Simulation summary

r2SCAN+rVV10 gives ZrO2:(Mg,W) in the polar Pca2₁ phase, on 3.12% and 3.12% of cation sites respectively (unstressed, one Zr30MgWO64 SQS, uniform polarization inversion, SA-type oxygen displacement across the cation planes, Pbcm structure on the path) (remark: this method missed its lab check; real films switch at far lower fields) an intrinsic coercive field from the path's steepest slope (forward) of 13.8 MV/cm and an intrinsic coercive field from the path's steepest slope (backward) of 13.8 MV/cm.

optB86b-vdW gives a bilayer of MoSiGeN4 (N-Si-N-Mo-N-Ge-N from the bottom) on MoSi2N4 in AbBcBbA BcCaCcB stacking (sites lettered from the bottom, anions in capitals, strained to a common lattice) (remark: not checked against measurements) a valence band maximum relative to the vacuum above of -5.866 eV and a conduction band minimum relative to the vacuum above of -4.469 eV.

r2SCAN on HSE06 geometries predicts that the (La_Hf + Zr_Hf) complex in polar orthorhombic HfO2 (No. 29) (charge 0, spin 1/2, about C1 symmetry, nucleus: Zr with 7 O at 1.98 to 2.31 Å, part of the defect, 3.69 Å from the atom with the most spin) (remark: a lower, rearranged state exists; the electron may be partly the host's own) has a quadrupole coupling eQVzz/h of ⁹¹Zr of 29.6 MHz and a net spin on the atom (in its Voronoi cell) of 0.000 electrons.

r2SCAN with half a core hole gives an O atom (neighbours Ga at 1.87 Å (which has 4 O), Zn at 2.01 Å (4 O), Zn at 2.06 Å (4 O), In at 2.15 Å (5 O)) in amorphous multicomponent oxide with In, Ga and Zn cations in a mole ratio of 1:3:6 (defect-free, melt-quenched sample 8, broadened by 1 eV, energy scale aligned to the experimental peak of ZnO) (remark: such values missed their lab check; a learned potential made the glass) an onset of the O K-edge absorption (where the cross-section reaches 0.25 Mb) of 532.63 eV, a centroid of the O K-edge absorption (over 528 to 548 eV) of 539.06 eV, a peak energy of the O K-edge absorption (1st of 3 peaks) of 535.3 eV, a peak energy of the O K-edge absorption (2nd of 3 peaks) of 539.3 eV and a peak energy of the O K-edge absorption (3rd of 3 peaks) of 545.3 eV.

HISS gives Ag_Hf in ordered Hf0.5Zr0.5O2 (No. 7) (μ_tot(q = 0) = 1 μB, μ_tot(q = -1) = 0 μB) (remark: such values missed their lab check) a vertical emission energy if radiative (electron capture at charge 0) of 3.45 eV and a vertical photoionization energy (electron release from charge -1) of 6.04 eV.

r2SCAN+rVV10 on rev-vdW-DF2 geometries predicts that an ordered monolayer of the thiol C10H5F17S (R-SH → RS* + H*, R = 1H,1H,2H,2H-perfluorodecyl, H* on a surface anion) on adsorbate-free rutile-type GeO2(110) (1-molecule cell, 2.8 molecules/nm²) (remark: this kind of calculation missed its lab check; sensitive to the slab's thickness; such changes were mostly too negative) has a change in work function on coating (the step in the vacuum level, with no band bending) of -0.75 eV.

RPBE//r2SCAN+rVV10 predicts that a neutral Mg atom on Ga's site in GaAs(110) clean surface (surface supercell of 1.35 nm²) (remark: r2SCAN+rVV10 missed its lab check) has a segregation energy from the sixth atomic layer to the top atomic layer (negative if favourable) of -0.06 eV, a segregation energy from the sixth atomic layer to the second atomic layer (negative if favourable) of -0.18 eV, a segregation energy from the sixth atomic layer to the third atomic layer (negative if favourable) of 0.02 eV and a segregation energy from the sixth atomic layer to the fourth atomic layer (negative if favourable) of -0.01 eV.

r2SCAN with semicore states gives a Zn atom (bonded to 4 O at 1.90 to 2.02 Å) (the higher in coupling of 2 such) in amorphous multicomponent oxide with In, Ga and Zn cations in a mole ratio of 2:1:3 (melt-quench model no. 3, without defects) (remark: such values missed their lab check; a learned potential made the glass) a quadrupole coupling C_Q of ⁶⁷Zn of 14.0 MHz.

PBE0-D3(BJ)/SMD//B3LYP-D4 predicts that the aqueous cleavage of the W-O bond of WO2(OH)-OWO2OH (a cluster model of WO3) by H3PO4 (2 further explicit waters, etchant at 1 mol/L, a path on which the metal first binds the new group) (remark: this method missed its lab check; the metal has fewer neighbors than in many solids, so may react far more easily than its film; the metal may hold too few waters; ωB97M-V's barriers on metals are below measured ones; forms with a further bridge, which can be much lower, were left out) has a Gibbs energy barrier at 25 °C (largest rise from the reactants or any minimum reached first, even off the path) of 25.0 kJ/mol and a log10 of the Eyring rate per bond in s⁻¹ (25 °C, 1 mol/L of etchant) of 8.4.

DFT (r2SCAN) predicts that Ti2AlC (No. 194) (MAX phase, (0001)[1-100] shear, other stresses relaxed) has a strain normal to the plane (at 12.2% shear strain) of 1.2 %, a strain normal to the plane (at 12.7% shear strain) of 1.2 %, a strain normal to the plane (at 13.1% shear strain) of 1.2 % and a strain normal to the plane (at 14% shear strain) of 1.3 %.

HSE06-D3(BJ)//r2SCAN+rVV10 with a CCSD(T) cluster correction gives the etch step (*N)2(*NH)Sn(NH2) + HCl(g) → (*N)2(*NH)SnCl + NH3(g) (HCl replacing NH2; Sn in place of the reacting Si atom) on β-Si3N4(0001) (NH2: 6.0 nm⁻², NH: 6.0 nm⁻²) (in-plane cell area of 1.50 nm²) (remark: r2SCAN+rVV10 missed its lab check on barriers; a higher saddle may lie on the way; the saddle covers only a later part of the step; the saddle covers only part of the step) a reverse barrier (from the adsorbed products) of 0.33 eV.

PBE0-D3(BJ)/SMD//B3LYP-D4 gives germanium–chlorine bond cleavage in Ge(OH)3-Cl by HCl under aqueous conditions (1 M pre-complexed etchant, +3 explicit H2O, associative route) (remark: this method missed its lab check; in ωB97M-V/SMD it lies below a neighboring minimum, so is no barrier from that side) a Gibbs energy of the first transition state relative to the separated reactants (Ge-Cl forms, 25 °C) of 21.1 kJ/mol and a Gibbs energy of the second transition state relative to the separated reactants (Ge-Cl breaks, 25 °C) of 21.2 kJ/mol.

r2SCAN ΔSCF on r2SCAN+rVV10 geometries predicts that a surface O atom (bonded to 2 H and Zn; donating 2 H bonds to O; 0.6 Å above the adsorbate-free surface's top heavy atom) beside reacted Si2Cl6 (split into Cl5Si2 (on O) and Cl (on Zn)) on (0001)-oriented wurtzite-phase ZnO, surface-hydroxylated to 5.6 bridging OH groups/nm² (at a coverage of 0.92/nm²) (remark: its lab check passed, but had no case like this; the slab has an unscreened polarization field; other products may be lower) has a final-state (screening) part of the O 1s shift (relative to the substrate's own line) of 1.76 eV.

harmonic transition-state theory on rev-vdW-DF2 gives the splitting of surface-bound N2O into surface-bound NO and N on the iridium (111) surface already carrying 1.9 ethylcyclopentadienyl ligands per square nanometer (A = 1.61 nm²) (remark: this method missed its lab check on clean surfaces' barriers; the layer rearranges into a lower form than its reference) a log10 of the backward rate constant in s⁻¹ (300 °C, per site at unit coverages) of -0.8.

rev-vdW-DF2 predicts that O elimination from adsorbed MoO2(acac)2, giving MoO(acac)2* and O*, on Mo(110) at an B precoverage of 24.0 nm⁻² (1.75 nm² cell, acac: acetylacetonate) (remark: this method missed its lab check on clean surfaces' barriers; the barrier may be too high, as the path starts above the reactants' lowest state; the search may have missed a lower arrangement of the layer; it binds differently on the clean surface) has an energy of the transition state less that on the clean surface, both relative to the gas of 4.24 eV.

ωB97M-V/SMD//B3LYP-D4 predicts that the oxidation of the Ge–H bond in GeH3-H by H2SO5 in aqueous solution (3 extra explicit H2O, preassociated etchant at 1 mol/L, concerted oxidation) (remark: this method missed its lab check; probably too high, as this functional overestimates saddles with a long O-O bond) has a Gibbs energy of the transition state relative to the separated reactants (Ge-O forms, H-O forms, Ge-H breaks, O-O breaks and H transfer, 25 °C) of 132.0 kJ/mol.

binary-encounter-Bethe (BEB) theory on G0W0 levels//ωB97X-D3(BJ) predicts that gaseous MoF2Cl3 (name: trichlorodifluoromolybdenum) (remark: not checked against measurements) has a total electron-impact ionization cross section at 12 eV of 0.142 Å², a total electron-impact ionization cross section at 15 eV of 1.80 Å², a total electron-impact ionization cross section at 20 eV of 5.44 Å², a total electron-impact ionization cross section at 30 eV of 10.7 Å², a total electron-impact ionization cross section at 50 eV of 15.2 Å² and a total electron-impact ionization cross section at 70 eV of 16.4 Å².

DFT (r2SCAN) gives a Ga atom (bonded to 4 O; 3.02 Å from the defect) at an O vacancy (charge +2; the missing O was bonded to 1 In and 2 Ga; nearest metals Ga at 2.1 Å, In at 2.3 Å, Ga at 2.4 Å, Ga at 3.0 Å and In at 3.5 Å) in amorphous In-Ga oxide (In:Ga = 1:1) (remark: such values missed their lab check; a learned potential made the glass) a quadrupole coupling C_Q of ⁷¹Ga of 9.8 MHz and a field-gradient asymmetry η of 0.86.

RPBE on r2SCAN geometries gives Ga_Zr in ZrSi2 (No. 63) (element-rich limits at μi = μi(pure element) or where a vacancy formation energy reaches zero, other compounds neglected) (remark: not checked against measurements) a solution energy (Zr-rich, Ga from bulk Ga) of 3.89 eV and a solution energy (Si-rich, Ga from bulk Ga) of 2.23 eV.

ωB97M-V/C-PCM//B3LYP-D4 predicts that the aqueous cleavage of the Si-Si bond of SiF-Si at a corner of a ten-atom cage cut from silicon and capped with H, as on a (111) face (a cluster model of silicon) by water (helped by H3PO4) (extra explicit waters: 3, etchant: 1 M, mechanism: associative) (remark: this method missed its lab check) has a Gibbs energy barrier at 25 °C (largest rise from the reactants or any minimum reached first) of 110.5 kJ/mol and a log10 of the Eyring rate per bond in s⁻¹ (25 °C, 1 mol/L of etchant) of -6.6.

PBEsol on HSE06 geometries gives the (N_O + H_i) complex in MgO (charge +1, spin 1/2, about Cs symmetry, nucleus: N with 1 H at 1.02 Å and 6 Mg at 2.17 to 2.30 Å, part of the defect and with the most spin) an isotropic ¹⁴N hyperfine coupling a of 11.0 MHz, an axial ¹⁴N hyperfine coupling b (A∥ = a + 2b) of 25.1 MHz, a quadrupole coupling eQVzz/h of ¹⁴N of -4.24 MHz and a net spin on the atom (in its Voronoi cell) of 0.490 electrons.

r2SCAN molecular dynamics predicts that the recoil ejection of Cl from the surface of GaN(0001) partially Cl-terminated, 3 Cl to every 4 top-layer Ga (Cl atom 0.24 Å below the topmost atom, with 2 Cl-Ga bonds to the surface, recoil along the outward surface normal, 1.05 nm² cell, 0 K) (remark: not checked against measurements; the fragment may still share charge with the slab where its flight was stopped) has a threshold recoil energy of 4.66 eV and a ratio of the threshold recoil energy to the frozen-atom removal energy of 1.07.

r2SCAN+rVV10 predicts that the band of the C-C stretch of CH3 bonded to C (mixed with the skeletal bend at C bonded to three C and Pt; skeletal bend at Pt bonded to seven C and two Ru; one mode per cell) at the reacting site after the step Pt(MeCp)Me3 → Pt(MeCp)Me2* + Me* on Ru(0001) covered by a quarter monolayer of hcp-hollow O in a (2×2) structure (simulation cell of 1.0 nm²) (remark: such values missed their lab check in r2SCAN+rVV10; the product may have lower forms) has a harmonic wavenumber of 638 cm-1 and a harmonic wavenumber with D in place of H of 579 cm-1.

PBEsol on r2SCAN+rVV10 geometries gives a shorted capacitor of polar (Pca21) Hf0.5Zr0.5O2 (001) between Ta-ended TaN(111) electrodes (8 cation planes thick, ordered alloy, rock-salt TaN strained to fit the film, abrupt single-domain model, polarization counted from cubic fluorite, with 1/2 H added for each outermost cation at its top interface, at the top electrode) (remark: the same calculation in r2SCAN+rVV10 missed its lab check; an electrode reconstructed; includes any change in the interface's bonding) a change in the electron barrier on polarization switching (pointing away from the electrode minus toward it) of -0.12 eV.

DFT (r2SCAN) predicts that an O atom (bonded to 3 In and 1 Zn; 3.70 Å from the defect) at interstitial H (charge +1; as a hydroxyl; nearest metals Zn at 2.4 Å, Zn at 2.5 Å, Zn at 2.6 Å, Zn at 2.7 Å and In at 2.7 Å) in a-In-Zn-O (cation ratio In:Zn = 1:2) (remark: such values missed their lab check; a learned potential made the glass) has a quadrupole coupling C_Q of ¹⁷O of -0.65 MHz and a field-gradient asymmetry η of 0.70.

ωB97M-V/SMD//B3LYP-D4 predicts that Hf–O bond cleavage in HfF3-OHf(OH)3 (a cluster model of HfO2) by OH⁻ in aqueous solution (3 more waters included explicitly, 1 mol dm⁻³ etchant, proceeds by hydrolysis) (remark: this method missed its lab check; the metal has fewer neighbors than in many solids, so may react far more easily than its film; the metal may hold too few waters; ωB97M-V's barriers on metals are below measured ones; forms with a further bridge, which can be much lower, were left out) has a Gibbs energy barrier at 25 °C (largest rise from the reactants or any minimum reached first) of 66.6 kJ/mol and a log10 of the Eyring rate per bond in s⁻¹ (25 °C, 1 mol/L of etchant) of 1.1.

a mean-field microkinetic model on optB88-vdW//rev-vdW-DF2 (worse than guessing on published processes) predicts that thermal ALD of CoSi2 on Co/Si-terminated CoSi2(110) using the pulse sequence Co(acac)3/SiHCl3/H2 (doses: 10 Pa for 2 s then 100 Pa for 10 s then 100 Pa for 10 s, with 5 s purges, acac: acetylacetonate) (remark: this model missed its lab check; the model has no sink for the precursor's carbon, so any that stays limits growth; some by-products' volatility is assumed; saturation is unsure, as dense layers rebuild the surface; no growth of CoSi2, with solid SiO2 favoured; that may be false, as this functional puts deposition too far uphill) has a net Co growth per cycle (100 °C) of 0.00 atoms/nm² and a net Si growth per cycle (100 °C) of -0.0079 atoms/nm².

HSE06+D3(BJ) predicts that O_i near the a-Al2O3/1L-MoS2 interface (2.1 Å from interface 1 inside amorphous Al2O3, coordinated by 1 Al + 1 O in the +2 charge state and by 2 Al + 1 H in the -2 state) (remark: one site in one model; a metastable level; the defect moves or rebonds away from this site; this method missed its lab check; includes rebonding) has a mass-weighted displacement ΔQ between the charge states (0/-1) of 10.6 amu^½ Å.

PBEsol on r2SCAN geometries predicts that the recoil ejection of AlCl from the surface of HCl-modified (0.9 nm⁻²) reconstructed a-Al2O3 surface with OH (kick along the outward normal to the group fragment of 1 Al and 1 Cl as a whole, which has 4 Al-O bonds to the surface and whose Al lies 2.50 Å below the highest atom, 1.11 nm² cell at 0 K) (remark: not checked against measurements; a learned potential made the glass) has a frozen-atom removal energy (to take neutral fragment of 1 Al and 1 Cl far away with every atom frozen) of 11.82 eV.

DD-RSH-CAM predicts that interstitial Ti in GaAlSb2 (P-4m2) (an ordered alloy) (remark: a lower state may be missing; this method missed its lab check on levels) has a zero phonon line (electron capture at charge +2) of 0.75 eV, a relaxation energy (electron capture at charge +2) of 0.07 eV, an emission peak if radiative (electron capture at charge +2) of 0.68 eV and an emission width at 300 K (electron capture at charge +2) of 0.14 eV.

LAK on r2SCAN geometries gives a Ga atom (bonded to 4 O; 3.38 Å from the defect) at an O vacancy holding one H (charge +1; as H on metal; the missing O was bonded to 2 Ga and 1 Zn; nearest metals Ga at 1.5 Å, Ga at 2.1 Å, Zn at 2.3 Å, Ga at 3.3 Å and Ga at 3.4 Å) in a-Ga-Zn-O (cation ratio Ga:Zn = 1:1) (remark: such values missed their lab check; a learned potential made the glass; the sign means little, as η is near 1) a quadrupole coupling C_Q of ⁷¹Ga of 12.1 MHz.

r2SCAN+rVV10 gives Be and Ge co-doped wurtzite GaN (12.5% and 12.5% of cation sites, respectively) (stress-free, single Ga36Be6Ge6N48 special quasirandom structure, collective polarization reversal through the hexagonal-BN-like intermediate) (remark: not checked against measurements) a switching barrier of 458.9 meV per formula unit, an energy of the reversed state relative to the start, with the dopants left in place of 0.9 meV per formula unit and a spontaneous polarization (half the charge switched along c) of 138.2 μC/cm².